Simulation summary

1. NiSi(001)/Si(001) interface with Pd substituted for Ni, sheet concentration of 1.12×10¹⁴ atoms/cm²: DFT-HSE06 (remark: the contact is strongly strained; an idealized interface; the same calculation in r2SCAN failed its lab check) E_seg (relative to bulk NiSi) -0.37 eV
2. Te impurity on the P site at the Au(001)/InP(001) interface, sheet concentration of 1.43×10¹⁴ atoms/cm²: DFT-r2SCAN (remark: the reference site may not be converged; a lone dopant may differ; an idealized interface; this method failed its lab check on Si and Ge) E_seg (relative to bulk InP) -0.87 eV
3. Se in place of Ge or Si at the interface of Si0.5Ge0.5 on Si(111), 0.65×10¹⁴ per cm²: DFT-r2SCAN (remark: the alloy is an ordered stand-in) segregation energy relative to bulk silicon 0.01 eV, E_seg (relative to bulk Si0.5Ge0.5) -0.02 eV
4. C in place of As or P at the interface of In0.5Ga0.5P on GaAs(001), 0.78×10¹⁴ per cm²: DFT-r2SCAN E_seg (relative to bulk GaAs) 0.00 eV, E_seg (relative to bulk In0.5Ga0.5P) -0.22 eV
5. interfacial Te_Si in the graded model of SiO2 on Si(001), sheet concentration of 1.69×10¹⁴ atoms/cm²: DFT-r2SCAN (remark: another sort of site lies lower; a lone dopant may differ; an idealized interface; this method failed its lab check) segregation energy relative to bulk silicon -0.99 eV, electron potential energy step due to the dopant, SiO2 side minus Si side -0.09 eV
6. Y in place of Ni at the interface of NiSi0.5Ge0.5(10-1) on Si0.5Ge0.5(111), 1.88×10¹⁴ per cm²: DFT-HSE06 (remark: another sort of site lies lower; a lone dopant may differ; an idealized interface; the same calculation in r2SCAN failed its lab check) E_seg (relative to bulk NiSi0.5Ge0.5) -2.12 eV, ΔφBn, doped minus clean interface -0.13 eV
7. Be in place of Ga or In at the interface of In0.25Ga0.75N on GaN(0001), 2.85×10¹⁴ per cm²: DFT-r2SCAN E_seg (relative to bulk GaN) -0.23 eV, E_seg (relative to bulk In0.25Ga0.75N) 0.12 eV, impurity transfer energy from bulk GaN to bulk In0.25Ga0.75N -0.34 eV
8. C54-TiSi2(111)//Si(001) interface, Co on Ti site, sheet concentration of 1.12×10¹⁴ atoms/cm²: DFT-HSE06 (remark: an idealized interface; the same calculation in r2SCAN failed its lab check) difference in dopant formation energy, interface minus bulk C54-TiSi2 -1.60 eV, ΔφBn, doped minus clean interface 0.16 eV
9. Si→Sb substitution at the Sc3Si5(11-20)/Si(001) junction interface, sheet concentration of 1.12×10¹⁴ atoms/cm²: DFT-r2SCAN (remark: an idealized interface; this method failed its lab check) segregation energy relative to bulk silicon -1.38 eV, E_seg (relative to bulk Sc3Si5) -0.48 eV, solute partitioning energy from silicon into Sc3Si5 -0.90 eV
10. Bi substituting for Ge or Si at the PtSi(110)/Si0.5Ge0.5(111) interface, sheet concentration of 1.25×10¹⁴ atoms/cm²: DFT-r2SCAN (remark: the reference site may not be converged; a lone dopant may differ; an idealized interface; this method failed its lab check) E_seg (relative to bulk Si0.5Ge0.5) -1.08 eV, E_seg (relative to bulk PtSi) -2.02 eV, impurity transfer energy from bulk Si0.5Ge0.5 to bulk PtSi 0.94 eV
11. substitutional B on the Si site at the C54-TiSi2(111)/Si(001) interface, sheet concentration of 1.12×10¹⁴ atoms/cm²: DFT-r2SCAN (remark: another sort of site lies lower; the reference site may not be converged; a lone dopant may differ; an idealized interface; this method failed its lab check) segregation energy relative to bulk silicon -1.24 eV, difference in dopant formation energy, interface minus bulk C54-TiSi2 -1.90 eV, dopant partitioning energy, C54-TiSi2 relative to Si 0.66 eV
12. Si→Bi substitution at the TiSi(111)/Si(001) junction interface, sheet concentration of 1.12×10¹⁴ atoms/cm²: DFT-r2SCAN (remark: the reference site may not be converged; a lone dopant may differ; an idealized interface; this method failed its lab check) E_seg (relative to bulk TiSi) -2.74 eV, solute partitioning energy from silicon into TiSi 1.46 eV
13. W in place of Ti at the interface of C54-TiSi2(311) on Si(111), 0.43×10¹⁴ per cm²: DFT-r2SCAN (remark: a nearly equal site gives another shift; the contact is strongly strained; an idealized interface; this method failed its lab check) difference in dopant formation energy, interface minus bulk C54-TiSi2 0.15 eV
14. interstitial fluorine at an abrupt SiO2/Si(001) interface, sheet concentration of 0.84×10¹⁴ atoms/cm²: DFT-r2SCAN (remark: another sort of site lies lower; an idealized interface; this method failed its lab check) segregation energy relative to bulk silicon -1.40 eV
15. interfacial Ge_Si in the graded model of SiO2 on Si(111), sheet concentration of 0.49×10¹⁴ atoms/cm²: DFT-r2SCAN (remark: an idealized interface; this method failed its lab check) segregation energy relative to bulk silicon -0.04 eV, electron potential energy step due to the dopant, SiO2 side minus Si side -0.01 eV
16. Al0.25Ga0.75N/GaN(0001) heterojunction with an interfacial O_N defect, sheet concentration of 2.85×10¹⁴ atoms/cm²: DFT-HSE06 E_seg (relative to bulk GaN) 0.02 eV, E_seg (relative to bulk Al0.25Ga0.75N) 0.01 eV, impurity transfer energy from bulk GaN to bulk Al0.25Ga0.75N 0.01 eV
17. SiO2/Si(001) abrupt interface with S substituted for Si, sheet concentration of 0.42×10¹⁴ atoms/cm²: DFT-r2SCAN (remark: another sort of site lies lower; an idealized interface; this method failed its lab check) segregation energy relative to bulk silicon -0.32 eV, electron potential energy step due to the dopant, SiO2 side minus Si side -0.17 eV
18. Si(001)/SiO2 interface with interstitial Na, graded model, sheet concentration of 1.69×10¹⁴ atoms/cm²: DFT-HSE06 (remark: a lone dopant may differ; an idealized interface; this method failed its lab check) segregation energy relative to bulk silicon -2.60 eV
19. F in an interstitial position at the interface of a C54-phase TiSi2(010) film with Si(001), sheet concentration of 1.35×10¹⁴ atoms/cm²: DFT-HSE06 (remark: another sort of site lies lower; the contact is strongly strained; an idealized interface; the same calculation in r2SCAN failed its lab check) segregation energy relative to bulk silicon -1.50 eV, difference in dopant formation energy, interface minus bulk C54-TiSi2 -2.28 eV, dopant partitioning energy, C54-TiSi2 relative to Si 0.78 eV
20. Si→P substitution at the PtSi(110)/Si(111) junction interface, sheet concentration of 0.65×10¹⁴ atoms/cm²: DFT-r2SCAN (remark: an idealized interface; this method failed its lab check) segregation energy relative to bulk silicon -0.54 eV, E_seg (relative to bulk PtSi) -1.21 eV
21. Si→C substitution at the NiSi(101)/Si(111) junction interface, sheet concentration of 0.97×10¹⁴ atoms/cm²: DFT-r2SCAN (remark: another sort of site lies lower; an idealized interface; this method failed its lab check) segregation energy relative to bulk silicon -0.47 eV, E_seg (relative to bulk NiSi) -2.25 eV, ΔφBn, doped minus clean interface -0.02 eV
22. Si→Al substitution at the Er3Si5(0001)/Si(111) junction interface, sheet concentration of 1.3×10¹⁴ atoms/cm²: DFT-HSE06 (remark: the reference site may not be converged; an idealized interface; the same calculation in r2SCAN failed its lab check) segregation energy relative to bulk silicon -1.10 eV, E_seg (relative to bulk Er3Si5) 0.10 eV, solute partitioning energy from silicon into Er3Si5 -1.20 eV
23. Te_Si at the NiSi(001)/Si(001) interface, sheet concentration of 1.12×10¹⁴ atoms/cm²: DFT-r2SCAN (remark: a nearly equal site gives another shift; the contact is strongly strained; the reference site may not be converged; an idealized interface; this method failed its lab check) segregation energy relative to bulk silicon -2.27 eV, E_seg (relative to bulk NiSi) -2.26 eV, solute partitioning energy from silicon into NiSi -0.01 eV
24. Bi_Si at the NiSi(001)/Si(001) interface, sheet concentration of 1.12×10¹⁴ atoms/cm²: DFT-HSE06 (remark: the contact is strongly strained; the reference site may not be converged; a lone dopant may differ; an idealized interface; the same calculation in r2SCAN failed its lab check) segregation energy relative to bulk silicon -1.47 eV, E_seg (relative to bulk NiSi) -2.27 eV, solute partitioning energy from silicon into NiSi 0.80 eV
25. Se incorporated on As or P sites at the In0.5Ga0.5As/InP(001) heterojunction interface, sheet concentration of 0.72×10¹⁴ atoms/cm²: DFT-r2SCAN E_seg (relative to bulk InP) -0.05 eV, E_seg (relative to bulk In0.5Ga0.5As) -0.01 eV
26. Ti in place of Ni at the interface of NiSi2(111) on Si(111), type B, 0.49×10¹⁴ per cm²: DFT-r2SCAN (remark: another sort of site lies lower; an idealized interface; this method failed its lab check) E_seg (relative to bulk NiSi2) -0.17 eV, ΔφBn, doped minus clean interface -0.14 eV
27. NiSi2(110)/Si(110) interface with Sc substituted for Ni, sheet concentration of 0.8×10¹⁴ atoms/cm²: DFT-r2SCAN (remark: another sort of site lies lower; an idealized interface; this method failed its lab check) E_seg (relative to bulk NiSi2) -1.29 eV, ΔφBn, doped minus clean interface -0.05 eV
28. substitutional Bi on Ge or Si sites at the Ge/Si0.25Ge0.75(001) interface, sheet concentration of 0.79×10¹⁴ atoms/cm²: DFT-r2SCAN (remark: the alloy is an ordered stand-in) E_seg (relative to bulk Si0.25Ge0.75) -0.02 eV, segregation energy relative to bulk germanium 0.01 eV
29. Sb in place of Si at the interface of NiSi2(111) on Si(111), type B, 1.95×10¹⁴ per cm²: DFT-r2SCAN (remark: a nearly equal site gives another shift; the reference site may not be converged; a lone dopant may differ; an idealized interface; this method failed its lab check) segregation energy relative to bulk silicon -0.64 eV, E_seg (relative to bulk NiSi2) -1.46 eV, solute partitioning energy from silicon into NiSi2 0.82 eV
30. B substituting for Ge or Si at the Ti5Si3(0001)/Si0.5Ge0.5(111) interface, sheet concentration of 1.88×10¹⁴ atoms/cm²: DFT-r2SCAN (remark: another sort of site lies lower; the contact is strongly strained; the reference site may not be converged; an idealized interface; this method failed its lab check) E_seg (relative to bulk Si0.5Ge0.5) -1.33 eV, E_seg (relative to bulk Ti5Si3) -2.19 eV, impurity transfer energy from bulk Si0.5Ge0.5 to bulk Ti5Si3 0.86 eV
31. Sn_In at the TiN(001)/InP(001) interface, sheet concentration of 1.43×10¹⁴ atoms/cm²: DFT-r2SCAN (remark: the reference site may not be converged; an idealized interface; this method failed its lab check on Si and Ge) E_seg (relative to bulk InP) -0.55 eV
32. TiSi(001)/Si(111) interface with interstitial O, sheet concentration of 1.95×10¹⁴ atoms/cm²: DFT-HSE06 (remark: the contact is strongly strained; this method puts another site lower; an idealized interface; the same calculation in r2SCAN failed its lab check) segregation energy relative to bulk silicon 0.04 eV, E_seg (relative to bulk TiSi) -0.67 eV, solute partitioning energy from silicon into TiSi 0.71 eV